Relaxed structures from a DFT study of Ca on Ga's site next to interstitial F in GaN (P63mc)

They can include metastable forms and reference structures, such as a clean host or a free molecule. Learned potentials proposed many of the starting structures, and made any amorphous part.

A periodic cell (CaFGa149N150, charge -1, net moment 1 μB), relaxed in HSE06:
301
Lattice="15.9242 0 0 -7.9621 13.7908 0 0 0 15.534" pbc="T T T"
Ga 0.002 1.829 0.003
Ga 9.56 1.837 0.001
Ga 12.739 1.822 0.002
Ga 3.179 1.855 0.003
Ga -1.585 4.533 0.028
Ga 1.599 4.579 0.003
Ga 11.135 4.55 0.001
Ga 1.697 10.12 0.021
Ga 4.817 10.119 0.007
Ga 7.935 10.122 0.008
Ga -6.375 12.895 0.001
Ga 3.19 12.875 -0.001
Ga 6.372 12.875 0.002
Ga -4.926 10.196 0.07
N 6.371 1.841 1.949
N -3.189 7.348 1.949
N 0.001 1.833 1.958
N 3.182 1.842 1.958
N 9.558 1.837 1.956
N 12.741 1.831 1.957
N -1.592 4.572 1.98
N 1.594 4.59 1.959
N 4.778 4.597 1.953
N 7.964 4.596 1.951
N 11.147 4.587 1.957
N 0.007 7.348 1.957
N 3.189 7.356 1.952
N 6.372 7.356 1.953
N 9.555 7.355 1.952
N -4.796 10.13 1.992
N 1.62 10.122 1.981
N 4.792 10.117 1.961
N 7.961 10.116 1.959
N -6.37 12.876 1.956
N -3.186 12.879 1.954
N 0.002 12.872 1.951
N 3.192 12.873 1.956
N 6.374 12.872 1.957
N -1.6 10.104 2.134
Ga 1.594 0.923 2.594
Ga 4.78 0.923 2.587
Ga 7.962 0.914 2.583
Ga 11.148 0.916 2.591
Ga 14.333 0.918 2.593
Ga 0.006 3.67 2.599
Ga 3.186 3.679 2.592
Ga 6.37 3.676 2.585
Ga 9.552 3.672 2.59
Ga 12.737 3.666 2.598
Ga -1.584 6.43 2.577
Ga 1.595 6.435 2.586
Ga 4.776 6.436 2.585
Ga 7.961 6.433 2.586
Ga 11.145 6.428 2.59
Ga -3.187 9.19 2.625
Ga 0.008 9.195 2.6
Ga 3.196 9.194 2.597
Ga 6.372 9.192 2.597
Ga 9.544 9.189 2.607
Ga -1.591 11.945 2.605
Ga -4.772 11.972 2.608
Ga 1.593 11.955 2.591
Ga 4.779 11.953 2.592
Ga 7.964 11.955 2.594
N 1.592 0.921 4.546
N 4.775 0.927 4.541
N 7.963 0.924 4.539
N 11.148 0.92 4.544
N 14.333 0.919 4.547
N 0.004 3.674 4.55
N 3.187 3.679 4.544
N 6.369 3.679 4.539
N 9.551 3.676 4.542
N 12.736 3.672 4.548
N -1.593 6.434 4.539
N 1.598 6.431 4.542
N 4.779 6.435 4.54
N 7.96 6.434 4.539
N 11.142 6.429 4.542
N 3.195 9.192 4.55
N 6.372 9.193 4.547
N 1.594 11.956 4.548
N 4.78 11.953 4.546
N 7.962 11.953 4.546
N -3.207 9.181 4.575
N 0.019 9.185 4.565
N 9.546 9.192 4.552
N -4.779 11.958 4.556
N -1.593 11.973 4.567
Ga -1.59 10.113 5.149
Ga 0 1.839 5.184
Ga 3.185 1.842 5.178
Ga 6.371 1.841 5.173
Ga 9.554 1.838 5.176
Ga 12.739 1.836 5.183
Ga -1.592 4.596 5.172
Ga 1.594 4.597 5.179
Ga 4.778 4.598 5.177
Ga 7.96 4.596 5.176
Ga 11.144 4.591 5.176
Ga -3.187 7.346 5.184
Ga 0.004 7.352 5.177
Ga 3.186 7.354 5.177
Ga 6.369 7.353 5.178
Ga 9.551 7.351 5.176
Ga -4.784 10.115 5.188
Ga 1.599 10.113 5.18
Ga 4.78 10.114 5.182
Ga 7.958 10.115 5.183
Ga -6.372 12.875 5.182
Ga -3.183 12.881 5.184
Ga 0.002 12.877 5.181
Ga 3.185 12.871 5.179
Ga 6.369 12.872 5.182
N -0.002 1.839 7.135
N 3.181 1.843 7.13
N 6.369 1.843 7.125
N 9.555 1.839 7.127
N 12.739 1.837 7.134
N -1.594 4.592 7.123
N 1.591 4.596 7.13
N 4.777 4.599 7.129
N 7.96 4.597 7.128
N 11.144 4.591 7.125
N -3.189 7.348 7.133
N 0.001 7.352 7.128
N 3.186 7.355 7.128
N 6.368 7.355 7.13
N 9.548 7.354 7.124
N -4.785 10.117 7.136
N -1.594 10.116 7.116
N 1.597 10.116 7.132
N 4.779 10.115 7.133
N 7.958 10.116 7.133
N -6.376 12.877 7.131
N -3.191 12.881 7.131
N 0.005 12.878 7.13
N 3.189 12.874 7.13
N 6.369 12.873 7.133
Ga -1.593 11.956 7.749
Ga 1.591 0.923 7.769
Ga 4.776 0.927 7.764
Ga 7.961 0.923 7.763
Ga 11.146 0.919 7.768
Ga 14.331 0.92 7.771
Ga -0.002 3.68 7.768
Ga 3.183 3.681 7.767
Ga 6.368 3.679 7.766
Ga 9.552 3.676 7.764
Ga 12.74 3.678 7.766
Ga -1.59 6.431 7.757
Ga 1.593 6.437 7.764
Ga 4.775 6.437 7.768
Ga 7.958 6.435 7.766
Ga 11.138 6.43 7.754
Ga -3.182 9.196 7.755
Ga -0.003 9.196 7.756
Ga 3.185 9.194 7.766
Ga 6.367 9.194 7.769
Ga 9.549 9.192 7.762
Ga -4.781 11.959 7.759
Ga 1.594 11.954 7.762
Ga 4.776 11.953 7.769
Ga 7.96 11.954 7.77
N 1.59 0.923 9.72
N 4.774 0.934 9.711
N 7.96 0.93 9.71
N 11.147 0.92 9.719
N 14.331 0.92 9.721
N -0.003 3.679 9.719
N 3.183 3.682 9.717
N 6.366 3.681 9.718
N 9.549 3.675 9.714
N 12.739 3.677 9.717
N -1.591 6.428 9.698
N 1.597 6.435 9.709
N 4.775 6.437 9.719
N 7.955 6.435 9.717
N 11.125 6.423 9.695
N -3.188 9.194 9.707
N -0.002 9.197 9.706
N 3.187 9.193 9.713
N 6.367 9.194 9.719
N 9.543 9.19 9.709
N -4.785 11.962 9.704
N -1.595 11.973 9.694
N 1.596 11.957 9.707
N 4.778 11.954 9.719
N 7.96 11.954 9.72
Ga 11.143 4.59 10.349
Ga -3.195 7.333 10.31
Ga -0.002 7.354 10.346
Ga 9.55 7.353 10.349
Ga -4.787 10.121 10.323
Ga -1.59 10.136 10.343
Ga 1.591 10.116 10.348
Ga -3.191 12.882 10.336
Ga 0.005 12.878 10.339
Ga -0.002 1.843 10.358
Ga 3.182 1.845 10.355
Ga 6.369 1.842 10.355
Ga 9.553 1.838 10.354
Ga 12.738 1.84 10.357
Ga -1.594 4.602 10.364
Ga 1.589 4.601 10.356
Ga 4.774 4.6 10.356
Ga 7.96 4.596 10.354
Ga 3.18 7.359 10.358
Ga 6.365 7.356 10.356
Ga 4.773 10.114 10.356
Ga 7.958 10.114 10.353
Ga -6.372 12.876 10.356
Ga 3.183 12.871 10.358
Ga 6.368 12.872 10.358
N -3.233 7.291 12.229
N -0.003 1.84 12.308
N 3.177 1.849 12.304
N 6.369 1.843 12.306
N 9.557 1.839 12.303
N 12.74 1.836 12.308
N -1.596 4.595 12.313
N 1.592 4.591 12.304
N 4.775 4.599 12.308
N 7.96 4.596 12.307
N 11.138 4.573 12.299
N 0.015 7.328 12.273
N 3.188 7.359 12.309
N 6.366 7.356 12.308
N 9.541 7.355 12.304
N -4.813 10.132 12.263
N 1.612 10.126 12.282
N 4.783 10.117 12.304
N 7.955 10.117 12.304
N -1.604 10.187 12.271
N -6.376 12.878 12.308
N -3.214 12.903 12.277
N 0.023 12.896 12.278
N 3.191 12.874 12.308
N 6.37 12.873 12.31
Ga -3.226 9.146 12.822
Ga 1.591 0.926 12.941
Ga 4.769 0.932 12.943
Ga 7.966 0.923 12.945
Ga 11.147 0.918 12.943
Ga 14.332 0.92 12.944
Ga -0.004 3.682 12.947
Ga 3.18 3.682 12.945
Ga 6.366 3.679 12.944
Ga 9.549 3.669 12.942
Ga 12.742 3.676 12.946
Ga 1.591 6.434 12.941
Ga 4.773 6.439 12.946
Ga 7.955 6.435 12.943
Ga 11.128 6.411 12.921
Ga 6.367 9.195 12.941
Ga 9.549 9.198 12.932
Ga 1.59 11.949 12.942
Ga -4.776 11.956 12.93
Ga -1.596 12.018 12.909
Ga 4.777 11.952 12.945
Ga 7.961 11.954 12.943
Ga -1.6 6.459 12.969
Ga 0.023 9.175 12.961
Ga 3.184 9.201 12.952
F -1.72 8.421 13.925
N -3.719 8.987 14.793
N -1.597 12.164 14.811
N 1.592 0.926 14.896
N 11.151 0.918 14.897
N 14.335 0.915 14.899
N 4.757 0.967 14.894
N 7.98 0.953 14.895
N 0.012 3.65 14.902
N 12.734 3.648 14.902
N 3.19 3.677 14.897
N 6.369 3.683 14.896
N 9.544 3.665 14.895
N 1.629 6.385 14.893
N 4.786 6.431 14.898
N 7.956 6.43 14.897
N 11.098 6.362 14.881
N 0.331 9.102 14.866
N 3.282 9.194 14.898
N 6.386 9.188 14.894
N 9.502 9.186 14.893
N -4.784 11.979 14.896
N 1.61 11.965 14.899
N 4.79 11.957 14.901
N 7.965 11.956 14.901
N -1.586 6.326 14.957
Ca -1.649 10.024 15.418
Ga 6.373 1.842 15.524
Ga 4.777 4.597 15.531
Ga 7.96 4.592 15.53
Ga -3.227 7.225 15.53
Ga 0.049 7.335 15.518
Ga 9.547 7.341 15.529
Ga 3.189 7.359 15.524
Ga 6.369 7.352 15.532
Ga -3.174 12.922 15.523
Ga 0.001 12.894 15.518

A periodic cell (CaFGa149N150, charge -2), relaxed in HSE06:
301
Lattice="15.9242 0 0 -7.9621 13.7908 0 0 0 15.534" pbc="T T T"
Ga 3.189 1.788 0.031
Ga 9.555 1.838 -0.001
Ga 1.616 4.599 0.014
Ga 11.149 4.595 -0.001
Ga 3.194 7.333 0.014
Ga -3.193 7.355 0
Ga 6.415 7.376 0.031
Ga 9.563 7.355 0.005
Ga -4.778 10.113 -0.001
Ga -1.597 10.119 0
Ga 7.965 10.119 -0.001
Ga -6.374 12.865 -0.001
Ga -3.181 12.863 0.005
Ga 0.002 12.869 -0.001
Ga 6.37 12.871 0.004
Ga -0.04 7.378 0.061
N -0.002 1.831 1.955
N 3.188 1.807 1.987
N 6.372 1.834 1.954
N 9.556 1.837 1.954
N 12.737 1.837 1.953
N -1.593 4.598 1.954
N 1.593 4.567 1.992
N 4.781 4.594 1.962
N 7.966 4.596 1.954
N 11.146 4.596 1.954
N -3.197 7.357 1.957
N -0.047 7.382 2.021
N 3.211 7.369 1.992
N 6.398 7.367 1.987
N 9.559 7.358 1.96
N -4.779 10.114 1.955
N -1.601 10.121 1.957
N 1.59 10.112 1.954
N 4.782 10.118 1.955
N 7.967 10.117 1.956
N -6.372 12.864 1.956
N -3.186 12.865 1.96
N 0 12.871 1.954
N 3.184 12.873 1.953
N 6.371 12.87 1.958
Ga 1.587 6.438 2.531
Ga 1.588 0.911 2.595
Ga 4.783 0.911 2.597
Ga 7.962 0.919 2.586
Ga 11.147 0.919 2.587
Ga 14.331 0.919 2.585
Ga 0.001 3.673 2.592
Ga 3.189 3.665 2.586
Ga 6.368 3.678 2.581
Ga 9.554 3.676 2.586
Ga 12.741 3.678 2.582
Ga -1.609 6.435 2.607
Ga 4.79 6.437 2.586
Ga 7.972 6.434 2.597
Ga 11.145 6.435 2.59
Ga -3.187 9.195 2.588
Ga -0.008 9.207 2.607
Ga 3.189 9.194 2.592
Ga 6.374 9.201 2.595
Ga 9.554 9.195 2.591
Ga 1.593 11.949 2.582
Ga -4.779 11.951 2.591
Ga -1.594 11.953 2.59
Ga 4.777 11.952 2.585
Ga 7.962 11.951 2.592
N 1.588 0.912 4.546
N 4.782 0.914 4.547
N 7.965 0.918 4.54
N 11.146 0.919 4.541
N 14.328 0.917 4.539
N -0.007 3.672 4.547
N 3.188 3.671 4.545
N 6.377 3.672 4.536
N 9.556 3.675 4.54
N 12.733 3.674 4.535
N 1.588 6.437 4.52
N 4.784 6.435 4.545
N 7.969 6.433 4.547
N 11.143 6.434 4.543
N -3.19 9.196 4.542
N 3.185 9.202 4.547
N 6.373 9.2 4.546
N 9.553 9.195 4.546
N -4.779 11.952 4.546
N -1.594 11.955 4.543
N 1.592 11.958 4.535
N 4.776 11.956 4.539
N 7.961 11.952 4.546
N -1.605 6.433 4.557
N -0.005 9.205 4.557
Ga -0.002 1.835 5.175
Ga 3.184 1.835 5.171
Ga 6.372 1.837 5.175
Ga 9.554 1.838 5.177
Ga 12.738 1.838 5.176
Ga -1.599 4.593 5.172
Ga 1.592 4.605 5.162
Ga 4.781 4.594 5.163
Ga 7.964 4.595 5.175
Ga 11.146 4.596 5.177
Ga 3.177 7.35 5.162
Ga -3.192 7.358 5.18
Ga 0.005 7.352 5.166
Ga 6.372 7.357 5.171
Ga 9.554 7.355 5.183
Ga -4.78 10.114 5.182
Ga -1.599 10.117 5.18
Ga 1.592 10.12 5.172
Ga 4.779 10.116 5.175
Ga 7.961 10.114 5.185
Ga -6.372 12.871 5.185
Ga -3.186 12.871 5.183
Ga 0 12.872 5.177
Ga 3.184 12.872 5.176
Ga 6.368 12.872 5.178
N -0.003 1.829 7.12
N 3.183 1.829 7.118
N 6.371 1.833 7.123
N 9.554 1.838 7.129
N 12.737 1.838 7.128
N -1.606 4.593 7.113
N 1.589 4.601 7.119
N 4.787 4.591 7.107
N 7.967 4.597 7.123
N 11.145 4.597 7.128
N -3.197 7.361 7.126
N -0.004 7.356 7.124
N 3.179 7.355 7.119
N 6.376 7.36 7.118
N 9.552 7.357 7.132
N -4.782 10.115 7.134
N -1.605 10.12 7.126
N 1.588 10.125 7.113
N 4.784 10.119 7.12
N 7.961 10.115 7.136
N -6.372 12.87 7.136
N -3.188 12.871 7.132
N -0.002 12.872 7.128
N 3.184 12.873 7.127
N 6.369 12.871 7.129
Ga -0.01 3.674 7.74
Ga 3.19 3.675 7.74
Ga -1.603 6.432 7.746
Ga 4.782 6.431 7.74
Ga -0.003 9.203 7.746
Ga 3.182 9.204 7.74
Ga 1.592 0.923 7.771
Ga 4.775 0.922 7.768
Ga 7.961 0.919 7.768
Ga 11.147 0.919 7.768
Ga 14.331 0.919 7.768
Ga 6.374 3.674 7.755
Ga 9.554 3.678 7.768
Ga 12.737 3.677 7.769
Ga 1.589 6.437 7.785
Ga 7.958 6.436 7.768
Ga 11.142 6.436 7.77
Ga -3.189 9.195 7.772
Ga 6.366 9.191 7.771
Ga 9.551 9.194 7.773
Ga -4.78 11.953 7.773
Ga -1.595 11.955 7.77
Ga 1.591 11.953 7.769
Ga 4.776 11.952 7.768
Ga 7.96 11.953 7.773
N 1.592 0.923 9.72
N 4.778 0.92 9.715
N 7.965 0.917 9.717
N 11.146 0.919 9.719
N 14.325 0.915 9.715
N -0.037 3.659 9.667
N 3.206 3.664 9.668
N 6.393 3.664 9.693
N 9.557 3.675 9.717
N 12.73 3.674 9.718
N -1.627 6.425 9.681
N 1.581 6.442 9.749
N 4.799 6.423 9.668
N 7.961 6.433 9.715
N 11.135 6.434 9.717
N -3.19 9.196 9.722
N -0.009 9.228 9.681
N 3.182 9.234 9.667
N 6.366 9.192 9.72
N 9.551 9.194 9.723
N -4.78 11.954 9.723
N -1.597 11.962 9.717
N 1.59 11.961 9.718
N 4.777 11.959 9.715
N 7.96 11.953 9.723
Ga 1.584 4.539 10.316
Ga -1.593 4.599 10.347
Ga 4.791 4.588 10.329
Ga -0.058 7.388 10.322
Ga 3.23 7.39 10.316
Ga 1.59 10.111 10.347
Ga -0.005 1.841 10.36
Ga 6.37 1.838 10.356
Ga 9.554 1.838 10.355
Ga 12.739 1.838 10.357
Ga 3.187 1.851 10.37
Ga 7.962 4.595 10.355
Ga 11.145 4.597 10.358
Ga 6.359 7.346 10.37
Ga -3.195 7.353 10.36
Ga 9.545 7.353 10.36
Ga -4.782 10.115 10.362
Ga -1.597 10.122 10.36
Ga 4.772 10.115 10.36
Ga 7.955 10.111 10.362
Ga -6.372 12.878 10.362
Ga -3.188 12.879 10.36
Ga -0.002 12.872 10.358
Ga 3.184 12.871 10.357
Ga 6.366 12.873 10.359
N 1.551 4.285 12.163
N 4.856 4.551 12.239
N -0.3 7.527 12.189
N 3.434 7.546 12.163
N -0.036 1.774 12.307
N 3.209 1.795 12.311
N 6.386 1.818 12.307
N 9.557 1.837 12.308
N 12.732 1.837 12.311
N -1.606 4.602 12.303
N 7.988 4.592 12.307
N 11.144 4.593 12.311
N -3.264 7.362 12.306
N 6.419 7.354 12.311
N 9.546 7.358 12.309
N -4.79 10.12 12.312
N 1.581 10.122 12.303
N 7.964 10.117 12.311
N -1.639 10.177 12.306
N 4.815 10.176 12.307
N -6.373 12.867 12.311
N -3.192 12.876 12.309
N 0.001 12.874 12.311
N 3.182 12.877 12.311
N 6.369 12.871 12.309
Ga 1.598 0.926 12.94
Ga 7.968 0.916 12.947
Ga 11.144 0.92 12.946
Ga -0.012 3.623 12.92
Ga 3.19 3.68 12.95
Ga 6.387 3.667 12.928
Ga 9.56 3.673 12.947
Ga 12.741 3.68 12.943
Ga 4.777 6.429 12.95
Ga 11.116 6.432 12.949
Ga -1.657 6.462 12.931
Ca 1.541 6.465 12.854
Ga -3.195 9.199 12.937
Ga -0.056 9.235 12.931
Ga 3.226 9.23 12.92
Ga 6.366 9.185 12.94
Ga 9.548 9.193 12.945
Ga 1.59 11.948 12.943
Ga -4.781 11.957 12.945
Ga -1.606 11.979 12.949
Ga 7.96 11.952 12.943
Ga 4.782 0.916 12.952
Ga 14.317 0.902 12.951
Ga 7.967 6.432 12.952
Ga 4.785 11.972 12.951
F 3.171 5.523 13.7
N 1.586 0.898 14.902
N 4.791 0.894 14.908
N 7.967 0.917 14.902
N 11.147 0.919 14.9
N 14.327 0.915 14.906
N 0 3.671 14.891
N 6.377 3.673 14.892
N 9.558 3.674 14.902
N 12.74 3.677 14.9
N -1.615 6.441 14.898
N 7.99 6.435 14.908
N 11.143 6.431 14.904
N -3.189 9.196 14.898
N -0.017 9.21 14.898
N 3.19 9.196 14.891
N 6.384 9.209 14.902
N 9.557 9.194 14.902
N -4.777 11.949 14.902
N -1.591 11.957 14.904
N 1.593 11.95 14.9
N 4.778 11.957 14.906
N 7.96 11.953 14.899
N 3.194 3.569 14.972
N 4.876 6.481 14.972
N 1.528 6.472 15.201
Ga 0.006 1.842 15.529
Ga 6.367 1.841 15.53
Ga 12.74 1.84 15.532
Ga -1.578 4.603 15.523
Ga 4.763 4.605 15.519
Ga 7.959 4.597 15.53
Ga 1.594 10.097 15.523
Ga 4.777 10.106 15.529
Ga 3.184 12.869 15.532

A periodic cell (CaFGa149N150, charge -1, net moment 1 μB), relaxed in DD-r2SCAN (18.4% exact exchange):
301
Lattice="15.8551 0 0 -7.9275 13.7309 0 0 0 15.4707" pbc="T T T"
Ga 0.002 1.82 0.003
Ga 3.164 1.846 0.003
Ga 9.518 1.829 0.001
Ga 12.684 1.813 0.002
Ga -1.578 4.512 0.028
Ga 11.087 4.53 0.001
Ga 1.592 4.558 0.002
Ga 1.689 10.076 0.021
Ga 4.796 10.075 0.006
Ga 7.9 10.077 0.007
Ga -6.348 12.838 0.001
Ga 3.176 12.819 -0.001
Ga 6.345 12.819 0.002
Ga -4.907 10.151 0.07
N 0.001 1.824 1.949
N 3.168 1.833 1.949
N 6.344 1.832 1.94
N 9.517 1.829 1.948
N 12.685 1.822 1.948
N 4.757 4.576 1.944
N 7.929 4.575 1.942
N 11.098 4.566 1.948
N -3.175 7.315 1.94
N 0.007 7.315 1.948
N 3.175 7.324 1.943
N 6.344 7.324 1.945
N 9.514 7.323 1.943
N -6.342 12.819 1.947
N -3.172 12.823 1.945
N 0.002 12.816 1.943
N 3.178 12.817 1.947
N 6.346 12.815 1.948
N -1.585 4.552 1.972
N 1.586 4.569 1.95
N -4.775 10.085 1.983
N 1.613 10.078 1.972
N 4.771 10.072 1.953
N 7.926 10.071 1.95
N -1.593 10.06 2.125
Ga 1.586 0.918 2.583
Ga 4.759 0.919 2.576
Ga 7.927 0.91 2.573
Ga 11.099 0.911 2.58
Ga 14.271 0.913 2.583
Ga 12.682 3.65 2.588
Ga 0.006 3.653 2.589
Ga 3.173 3.663 2.581
Ga 6.342 3.66 2.574
Ga 9.51 3.656 2.58
Ga -1.577 6.402 2.567
Ga 1.588 6.406 2.575
Ga 4.756 6.408 2.574
Ga 7.926 6.404 2.575
Ga 11.096 6.399 2.58
Ga -3.174 9.149 2.613
Ga 9.502 9.149 2.596
Ga 0.008 9.155 2.588
Ga 3.183 9.153 2.586
Ga 6.344 9.152 2.586
Ga -4.751 11.92 2.597
Ga -1.584 11.893 2.593
Ga 1.586 11.903 2.58
Ga 4.759 11.901 2.581
Ga 7.929 11.903 2.583
N 1.585 0.917 4.526
N 4.754 0.922 4.522
N 7.928 0.92 4.52
N 11.1 0.915 4.525
N 14.27 0.915 4.527
N 0.003 3.657 4.531
N 3.173 3.662 4.525
N 6.342 3.663 4.519
N 9.51 3.66 4.523
N 12.681 3.655 4.529
N -1.587 6.405 4.52
N 1.591 6.403 4.523
N 4.759 6.407 4.52
N 7.925 6.406 4.519
N 11.094 6.401 4.523
N 0.019 9.145 4.545
N 3.181 9.152 4.53
N 6.344 9.152 4.528
N 9.505 9.152 4.533
N -4.758 11.905 4.536
N -1.586 11.921 4.547
N 1.588 11.904 4.528
N 4.759 11.901 4.526
N 7.927 11.901 4.526
N -3.194 9.141 4.555
Ga -1.583 10.069 5.127
Ga 0 1.83 5.163
Ga 3.171 1.834 5.157
Ga 6.343 1.832 5.152
Ga 9.512 1.829 5.154
Ga 12.683 1.828 5.162
Ga -1.586 4.575 5.151
Ga 1.587 4.577 5.158
Ga 4.757 4.578 5.155
Ga 7.926 4.576 5.154
Ga 11.096 4.57 5.155
Ga -3.173 7.314 5.162
Ga 0.004 7.32 5.155
Ga 3.172 7.322 5.156
Ga 6.341 7.321 5.157
Ga 9.51 7.319 5.155
Ga -4.764 10.07 5.166
Ga 1.592 10.069 5.158
Ga 4.759 10.07 5.16
Ga 7.923 10.071 5.162
Ga -6.344 12.819 5.161
Ga -3.169 12.824 5.162
Ga 0.002 12.821 5.159
Ga 3.171 12.815 5.158
Ga 6.341 12.816 5.16
N -0.002 1.831 7.105
N 3.167 1.834 7.1
N 6.341 1.835 7.095
N 9.514 1.831 7.098
N 12.684 1.829 7.104
N -1.587 4.571 7.093
N 1.584 4.576 7.1
N 4.756 4.578 7.1
N 7.925 4.577 7.098
N 11.096 4.57 7.096
N -3.175 7.316 7.103
N 0.001 7.319 7.098
N 3.172 7.323 7.098
N 6.34 7.323 7.101
N 9.506 7.322 7.094
N -4.765 10.072 7.106
N -1.587 10.072 7.086
N 1.59 10.072 7.101
N 4.758 10.071 7.103
N 7.923 10.072 7.103
N -6.349 12.82 7.101
N -3.177 12.825 7.101
N 0.005 12.822 7.099
N 3.175 12.818 7.1
N 6.341 12.816 7.104
Ga 1.584 0.918 7.737
Ga 4.755 0.922 7.732
Ga 7.926 0.919 7.731
Ga 11.097 0.915 7.736
Ga 14.268 0.915 7.739
Ga -0.002 3.663 7.736
Ga 3.169 3.664 7.735
Ga 6.34 3.663 7.734
Ga 9.51 3.659 7.732
Ga 12.685 3.661 7.734
Ga -1.583 6.402 7.725
Ga 1.586 6.408 7.732
Ga 4.754 6.409 7.736
Ga 7.923 6.406 7.735
Ga 11.09 6.401 7.722
Ga -3.168 9.156 7.723
Ga -0.003 9.156 7.724
Ga 3.17 9.154 7.734
Ga 6.339 9.154 7.737
Ga 9.507 9.152 7.73
Ga -4.761 11.906 7.727
Ga -1.586 11.903 7.717
Ga 1.587 11.902 7.73
Ga 4.755 11.901 7.737
Ga 7.925 11.902 7.738
N 1.583 0.919 9.68
N 4.753 0.929 9.671
N 7.926 0.926 9.67
N 11.098 0.916 9.678
N 14.268 0.915 9.681
N -0.003 3.663 9.679
N 3.169 3.666 9.676
N 6.339 3.665 9.678
N 9.507 3.659 9.674
N 12.684 3.661 9.677
N -1.584 6.399 9.657
N 1.59 6.406 9.668
N 4.754 6.409 9.679
N 7.92 6.406 9.677
N 11.076 6.394 9.654
N 9.502 9.15 9.669
N -3.174 9.154 9.667
N -0.003 9.157 9.665
N 3.173 9.153 9.673
N 6.339 9.154 9.679
N -4.764 11.91 9.664
N -1.588 11.921 9.653
N 1.589 11.904 9.667
N 4.757 11.901 9.679
N 7.925 11.902 9.68
Ga -0.003 1.835 10.315
Ga 3.168 1.837 10.312
Ga 6.341 1.833 10.313
Ga 9.511 1.83 10.312
Ga 12.683 1.832 10.315
Ga -1.587 4.582 10.323
Ga 1.582 4.581 10.313
Ga 4.753 4.579 10.314
Ga 7.925 4.576 10.312
Ga 11.094 4.57 10.307
Ga -3.182 7.3 10.266
Ga -0.002 7.321 10.302
Ga 3.166 7.326 10.316
Ga 6.337 7.323 10.314
Ga 9.508 7.321 10.307
Ga -4.767 10.077 10.281
Ga -1.583 10.092 10.299
Ga 1.584 10.072 10.306
Ga 4.752 10.07 10.314
Ga 7.923 10.07 10.311
Ga -6.344 12.819 10.314
Ga -3.177 12.826 10.294
Ga 0.005 12.822 10.296
Ga 3.169 12.815 10.315
Ga 6.34 12.816 10.316
N 11.089 4.552 12.248
N -3.221 7.257 12.177
N 0.016 7.295 12.221
N -4.791 10.087 12.214
N -1.597 10.145 12.219
N 1.604 10.081 12.232
N -3.2 12.847 12.226
N 0.024 12.84 12.227
N -0.003 1.832 12.258
N 3.163 1.841 12.253
N 6.341 1.834 12.256
N 9.516 1.83 12.252
N 12.685 1.828 12.257
N -1.589 4.576 12.263
N 1.585 4.57 12.254
N 4.754 4.579 12.257
N 7.925 4.576 12.256
N 3.174 7.327 12.258
N 6.338 7.324 12.257
N 9.499 7.323 12.254
N 4.761 10.072 12.254
N 7.92 10.073 12.254
N -6.348 12.821 12.258
N 3.176 12.817 12.257
N 6.343 12.816 12.259
Ga -3.209 9.105 12.767
Ga 1.584 0.921 12.888
Ga 4.748 0.928 12.89
Ga 7.931 0.919 12.893
Ga 11.098 0.914 12.89
Ga 14.269 0.916 12.891
Ga -0.005 3.666 12.894
Ga 3.166 3.666 12.892
Ga 6.338 3.663 12.891
Ga 9.507 3.652 12.889
Ga 12.686 3.66 12.893
Ga -1.593 6.433 12.916
Ga 1.584 6.405 12.888
Ga 4.752 6.41 12.893
Ga 7.919 6.406 12.891
Ga 11.078 6.382 12.868
Ga 0.02 9.134 12.908
Ga 3.169 9.161 12.899
Ga 6.339 9.155 12.888
Ga 9.507 9.157 12.879
Ga -4.755 11.903 12.877
Ga 1.583 11.896 12.889
Ga 4.756 11.899 12.892
Ga 7.927 11.902 12.89
Ga -1.588 11.967 12.855
F -1.71 8.378 13.853
N -3.702 8.946 14.733
N -1.59 12.113 14.749
N 1.586 0.921 14.834
N 7.945 0.948 14.834
N 11.102 0.914 14.835
N 14.273 0.91 14.837
N 4.736 0.962 14.833
N 0.011 3.633 14.84
N 9.502 3.648 14.833
N 12.678 3.632 14.841
N 3.176 3.661 14.835
N 6.341 3.666 14.834
N 11.05 6.335 14.82
N 1.622 6.356 14.831
N 4.765 6.403 14.837
N 7.921 6.401 14.835
N 0.33 9.061 14.805
N 6.358 9.148 14.832
N 9.46 9.146 14.832
N 3.267 9.153 14.837
N -4.763 11.926 14.835
N 1.603 11.913 14.837
N 4.769 11.904 14.839
N 7.931 11.903 14.84
N -1.578 6.298 14.897
Ca -1.649 9.976 15.35
Ga 6.345 1.833 15.461
Ga 4.756 4.577 15.467
Ga 7.925 4.572 15.466
Ga -3.212 7.19 15.467
Ga 0.048 7.302 15.455
Ga 3.175 7.326 15.46
Ga 6.341 7.32 15.468
Ga 9.505 7.309 15.465
Ga 0.001 12.836 15.455
Ga -3.161 12.865 15.461
